First-principles data

An atomically thin sheet of AgGaP$_{2}$Se$_{6}$ (space group No. 163) (1 layer) was studied in rev-vdW-DF2, where its ionization potential equals 5.60 eV.

A (11$\bar{2}$0)-oriented surface of indium vanadium selenide (InVSe$_{2}$) (space group No. 187) (4.9 Å film) was studied in HSE06, where its ionization potential equals 5.08 eV.

A (110)-oriented surface of ordered AlP$_{0.5}$Sb$_{0.5}$ (space group No. 122) (4.1 Å film) was studied in PBEsol, where its ionization potential equals 5.57 eV.

Within r²SCAN, a (001)-oriented surface of sodium thorium silver selenide (Na$_{2}$ThAg$_{2}$Se$_{4}$) (space group No. 12) (13.9 Å film) is found to have an ionization potential of 4.04 eV.

Within HSE06, an atomically thin sheet of CdPSe$_{2}$S is found to have an ionization potential of 6.40 eV.

The (010) surface of FrPbBi (space group Imm2) (10.8 Å film) was studied in HSE12, where its ionization potential equals 3.61 eV.

Within HISS, a (001)-oriented surface of calcium hexafluorotitanate (space group No. 225) (4.1 Å film) is found to have an ionization potential of 11.47 eV.

Within MS2, a (0001)-oriented film of germanium(IV) nitride (about 8 Å thick, with As for the outermost N) is found to have an ionization potential of 5.75 eV.

Within BEEF-vdW, a sheet of NiBi2F8 (space group C2/m) (2 layers) (remark: not the ground state) is found to have an ionization potential of 7.69 eV.

Within PBEsol, the (100) surface of Mg2HfO4 (space group C2/m) (21.1 Å film) is found to have an ionization potential of 6.31 eV.

A (110)-oriented surface of ordered In$_{0.5}$Ga$_{0.5}$As (space group No. 122) (12.5 Å film) was studied in r²SCAN, where its ionization potential equals 5.13 eV.

Within HSE06, a (010)-oriented surface of ordered In$_{0.6}$Al$_{0.4}$P$_{0.8}$As$_{0.2}$ (space group No. 44) (8.1 Å film) is found to have an ionization potential of 5.62 eV.

The (110) surface of BaSr3S4 (space group P4/mmm) (15.2 Å film) was studied in PBEsol, where its ionization potential equals 4.35 eV.

A (110)-oriented surface of cubic cesium sodium iron chloride (10.9 Å film) was studied in r²SCAN+rVV10, where its ionization potential equals 6.59 eV.

Within PBEsol, a (010)-oriented surface of ordered Cs$_{0.4}$Li$_{0.6}$At (space group No. 12) (9.6 Å film) is found to have an ionization potential of 5.41 eV.

Within HSE06, the (11-20) surface of NaLiBe2As2 (space group P-3m1) (3.8 Å film) is found to have an ionization potential of 4.49 eV.

Within HSEsol, a (110)-oriented surface of barium calcium zinc arsenide (BaCaZnAs$_{2}$) (space group No. 36) (4.2 Å film) is found to have an ionization potential of 3.63 eV.

The (101) surface of stishovite (SiO2) (space group P42/mnm) (9.0 Å film) was studied in r²SCAN, where its ionization potential equals 7.25 eV. Experimentally, SiO2 (amorphous) has an ionisation energy of 9.4 eV.

The (110) surface of GaAsO4 (space group C2221) (5.0 Å film) was studied in HSE12s, where its ionization potential equals 10.00 eV.

Within r²SCAN, a (001)-oriented surface of potassium thallium bromide (K$_{2}$TlBr$_{3}$) (space group No. 71) (13.9 Å film) is found to have an ionization potential of 5.16 eV.

A (11$\bar{2}$0)-oriented surface of cesium ytterbium sulfide (CsYbS$_{2}$) (space group No. 166) (7.9 Å film) was studied in HSE06 (remark: 4f levels left out), where its ionization potential equals 4.80 eV.

A (001)-oriented surface of cesium vanadium selenide (CsVSe$_{2}$) (space group No. 15) (10.6 Å film) was studied in r²SCAN, where its ionization potential equals 3.97 eV.

A (010)-oriented surface of Ba$_{2}$HfOS$_{3}$ (space group No. 71) (12.4 Å film) was studied in PBEsol, where its ionization potential equals 4.29 eV.

A (100)-oriented surface of ferruccite (sodium fluoborate) (10.2 Å film) was studied in r²SCAN+D4, where its ionization potential equals 9.95 eV.

Within HSE06, an atomically thin sheet of Pb$_{2}$CdO$_{2}$Cl$_{2}$ (space group No. 12) (1 layer) is found to have an ionization potential of 6.62 eV.

A (11$\bar{2}$0)-oriented surface of tin mercury sulfide (SnHgS$_{2}$) (space group No. 164) (9.1 Å film) was studied in TM, where its ionization potential equals 5.09 eV.

Within PBEsol, a (11$\bar{2}$0)-oriented surface of ordered Mg$_{0.2}$Hg$_{0.4}$Zn$_{0.4}$Te (space group No. 160) (6.7 Å film) is found to have an ionization potential of 5.18 eV.

A (010)-oriented surface of indium tantalum oxide (InTaO$_{3}$) (space group No. 12) (8.3 Å film) was studied in HISS, where its ionization potential equals 5.00 eV.

A (100)-oriented surface of ordered In$_{0.5}$Ga$_{0.5}$S (space group No. 11) (12.7 Å film) was studied in HISS, where its ionization potential equals 5.66 eV.

Within vdW-DF-C09, a (100)-oriented surface of rubidium lithium selenide (RbLiSe) (space group No. 129) (11.4 Å film) is found to have an ionization potential of 3.80 eV.

An atomically thin sheet of TiP$_{2}$O$_{6}$F$_{2}$ (space group No. 147) (2 layers) was studied in LDA, where its ionization potential equals 8.55 eV.

An atomically thin sheet of BiSb$_{2}$GaTe$_{6}$ (space group No. 8) (2 layers) was studied in r²SCAN+D3(BJ), where its ionization potential equals 4.96 eV.